First-principles data

[PBE] Co₄GeSi (space group P-6m2, hexagonal): average volume per atom = 11.1 A^3/atom